First-principles data

W2MoSiC4 (space group P3m1), -1% biaxial strain in the (0001) plane
functional: r2SCAN meta-GGA
average volume per atom: 12 Å³ per atom

Zr₂NbRh₂ (space group No. 71)
functional: WC
electronic density of states near the Fermi level (within about 0.2 eV): 0.939 states/eV per atom